First-principles data

When LiYS2 (P-3m1) is calculated with WC, the conduction-band effective mass is 0.56 m_e.
When Ga2B2P3Sb (R3m) is calculated with SCAN (remark: doubtful), the conduction-band effective mass is 0.23 m_e.
When AgZn2AlS4 (I-42m) is calculated with LDA, the conduction-band effective mass is 0.19 m_e.
When MgHfO3 (R-3) is calculated with AM05, the conduction-band effective mass is 1.95 m_e.
We ran PBEsol on monoclinic K<sub>3</sub>TlIn<sub>2</sub>I<sub>6</sub> (Cm, no. 8) and found that its conduction-band effective mass is 0.34 m_e.
When monoclinic RbClF<sub>2</sub> (C2/m, no. 12) is calculated with PBEsol, the conduction-band effective mass is 1.44 m_e.
We ran r2SCAN on monoclinic ScAlTa<sub>2</sub>O<sub>8</sub> (P2/m, no. 10) (remark: doubtful) and found that its conduction-band effective mass is 0.96 m_e.
When orthorhombic ZrTiPdPtSi<sub>2</sub> (I2<sub>1</sub>2<sub>1</sub>2<sub>1</sub>, no. 24) is calculated with r2SCAN (remark: doubtful), the conduction-band effective mass is 1.23 m_e.
We ran PBEsol on rhombohedral SrBi<sub>2</sub>In<sub>2</sub>O<sub>7</sub> (R32, no. 155) and found that its conduction-band effective mass is 1.21 m_e.
When rhombohedral YZn<sub>3</sub>InO<sub>6</sub> (R3m, no. 160) is calculated with PBEsol, the conduction-band effective mass is 0.19 m_e.
When cubic Li<sub>3</sub>VSe<sub>4</sub> (P-43m, no. 215) is calculated with PBEsol, the conduction-band effective mass is 1.97 m_e.
We ran PBEsol on cubic CaSc<sub>2</sub>O<sub>4</sub> (calcium scandate) (Fd-3m, no. 227) and found that its conduction-band effective mass is 0.84 m_e.
We ran SG4 on rhombohedral ZnHfO<sub>3</sub> (R3c, no. 161) and found that its conduction-band effective mass is 0.39 m_e.
When Ba4FeCoO6 (C2/m) is calculated with r2SCAN+rVV10 (remark: doubtful), the conduction-band effective mass is 0.37 m_e.
When monoclinic La<sub>4</sub>Se<sub>3</sub>SCl<sub>4</sub> (Pm, no. 6) is calculated with r2SCAN, the conduction-band effective mass is 0.71 m_e.
When orthorhombic HgP<sub>2</sub> (Pna2<sub>1</sub>, no. 33) is calculated with PBEsol, the conduction-band effective mass is 0.18 m_e.
When InAlBAs3 (No. 8) is calculated with r2SCAN (remark: doubtful), the conduction-band effective mass is 0.28 m_e.
We ran PBEsol on NaAgPtBr6 (P312) and found that its conduction-band effective mass is 1.66 m_e.
When tetragonal KLi<sub>2</sub>SbS<sub>4</sub> (I-42m, no. 121) is calculated with HSE06, the conduction-band effective mass is 0.66 m_e.
When cubic LiTl<sub>2</sub>AlF<sub>6</sub> (Fm-3m, no. 225) is calculated with r2SCAN, the conduction-band effective mass is 0.46 m_e.
When tetragonal MgLuNO (P4/mmm, no. 123) is calculated with r2SCAN+rVV10, the conduction-band effective mass is 0.23 m_e.
When MgGaAlSe2Te2 (P1) is calculated with r2SCAN (remark: doubtful), the conduction-band effective mass is 0.45 m_e.
We ran PBEsol on monoclinic Ca<sub>4</sub>SnPbTe<sub>6</sub> (C2/m, no. 12) (remark: doubtful) and found that its conduction-band effective mass is 0.14 m_e.
We ran SOGGA on K2AcLaS4 (P2/m) (remark: doubtful) and found that its conduction-band effective mass is 0.63 m_e.
We ran mBJ on Rb2MgSiTe4 (I-42m) and found that its conduction-band effective mass is 0.53 m_e.
We ran LDA on tetragonal ordered Cs<sub>0.5</sub>K<sub>0.5</sub>HI<sub>2</sub> (I422, no. 97) and found that its conduction-band effective mass is 0.31 m_e.
When rhombohedral K<sub>4</sub>BeBi<sub>2</sub> (R-3m, no. 166) is calculated with HLE16, the conduction-band effective mass is 0.32 m_e.
When monoclinic ScVO<sub>4</sub> (scandium vanadate) (P2/c, no. 13) is calculated with PBEsol, the conduction-band effective mass is 3.00 m_e.
We ran WC on lithium niobate-type magnesium titanate and found that its conduction-band effective mass is 1.81 m_e.
When hexagonal GaBr<sub>2</sub>I (P6<sub>3</sub>/mmc, no. 194) is calculated with LDA (remark: doubtful: it relaxed to a cell whose proportions differ from the given one's by over 8%), the conduction-band effective mass is 0.38 m_e.
When monoclinic ordered CuAlSe<sub>0.5</sub>S<sub>1.5</sub> (C2, no. 5) is calculated with PBEsol, the conduction-band effective mass is 0.19 m_e.
When CsSrAs (P4/nmm) is calculated with PBEsol, the conduction-band effective mass is 0.22 m_e.